DD-r2SCAN predicts that the magnesium-vacancy pair (Mg_{Ga}–Va_{Ga}) in β-Ga2O3 (on Ga bonded to 4 O at 1.84 Å on average and Ga bonded to 4 O at 1.84 Å on average, magnetization 2 μB per cell at charge +2 and 1 μB per cell at charge +1) (remark: the same atoms are lower as another defect; the host also self-traps holes; such values missed their lab check) has a vertical optical ionization energy, hole to the valence band, initial charge state +2 of 2.89 eV.
HISS gives Sb on Hf's site in HfZrO4 (Pc) (net spin 1 μB at charge -4 and 0 μB at charge -5) (remark: one charge is never the lowest (negative U); the same atoms are lower as another defect; an unsure charge correction; such values missed their lab check) a vertical absorption energy for exciting an electron from the defect at charge -5 to the conduction band of 2.34 eV.
DD-r2SCAN gives Ga on Al's site next to interstitial H in α-Al2O3 (R-3c) (net spin 0 μB at charge +1 and 1 μB at charge 0, in a metastable form at charge +1) (remark: one charge is never the lowest (negative U); such values missed their lab check) a vertical absorption energy for exciting an electron from the defect at charge 0 to the conduction band of 7.82 eV and a photon energy of vertical emission on hole capture at charge 0, if radiative of 2.33 eV.
HSE06 gives the nitrogen-tantalum pair (N_{O}–Ta_{Hf}) in monoclinic HfO2 (P2_1/c) (O site type: 4 × Hf at mean 2.20 Å, spin polarization 1 μB at q = -1 and 2 μB at q = -2) (remark: the pair isn't bound at some charges; such energies were too low in their lab check) a vertical absorption energy for exciting an electron from the defect at charge -2 to the conduction band of 0.94 eV.